First-principles data

Calculations on KOCN (space group P4mm) with DD-r²SCANH yield an offset of the lowest direct gap above the band gap computed with DD-r²SCANH of 0.14 eV. Calculations on Sr2IrH5 (space group P4/nmm, No. 129) with DD-r²SCANH with spin-orbit coupling yield an offset of the lowest direct gap above the band gap computed with DD-r²SCANH of 0.00 eV. With DD-r²SCANH with spin-orbit coupling, we obtain for Na3Au2O4F (space group C2/m, No. 12) an offset of the lowest direct gap above the band gap computed with DD-r²SCANH of 0.30 eV. Calculations on BiCuW2O8 (space group P-1) with DD-r²SCANH with spin-orbit coupling yield an offset of the lowest direct gap above the band gap computed with DD-r²SCANH of 0.00 eV. Calculations on LiAuF4 (space group C2/c) with DD-r²SCANH with spin-orbit coupling yield an offset of the lowest direct gap above the band gap computed with DD-r²SCANH of 0.00 eV. Calculations on Ag2ZrCl6 (space group P-31c, No. 163) with DD-r²SCANH with spin-orbit coupling yield an offset of the lowest direct gap above the band gap computed with DD-r²SCANH of 0.03 eV. With DD-r²SCANH with spin-orbit coupling, we obtain for Al2AsP (space group I-42d) an offset of the lowest direct gap above the band gap computed with DD-r²SCANH of 0.00 eV. Calculations on Pb2CdTeO6 (space group P21/c) with DD-r²SCANH with spin-orbit coupling yield an offset of the lowest direct gap above the band gap computed with DD-r²SCANH of 0.16 eV. With DD-r²SCANH with spin-orbit coupling, we obtain for KBiF4 (space group P2_1/m, No. 11) an offset of the lowest direct gap above the band gap computed with DD-r²SCANH of 0.34 eV. With DD-r²SCANH with spin-orbit coupling, we obtain for Rb3CuC4 (space group I4/mmm, No. 139) an offset of the lowest direct gap above the band gap computed with DD-r²SCANH of 0.15 eV. With DD-r²SCANH with spin-orbit coupling, we obtain for LiScSe2 (space group P4_2/mmc, No. 131) an offset of the lowest direct gap above the band gap computed with DD-r²SCANH of 0.00 eV. With DD-r²SCANH, we obtain for Al2Si4O11 (space group P1, No. 1) an offset of the lowest direct gap above the band gap computed with DD-r²SCANH of 0.00 eV. With DD-r²SCANH with spin-orbit coupling, we obtain for Cs6PtSeI2 (space group P4mm, No. 99) an offset of the lowest direct gap above the band gap computed with DD-r²SCANH of 0.04 eV. With DD-r²SCANH with spin-orbit coupling, we obtain for Ba(BF4)2 (space group C2/m, No. 12) an offset of the lowest direct gap above the band gap computed with DD-r²SCANH of 0.02 eV. With DD-r²SCANH with spin-orbit coupling, we obtain for Pb2ThSi2O8 (space group P3) an offset of the lowest direct gap above the band gap computed with DD-r²SCANH of 0.15 eV. Calculations on Na2(NO2)(NO3) (space group P1, No. 1) with DD-r²SCANH yield an offset of the lowest direct gap above the band gap computed with DD-r²SCANH of 0.13 eV.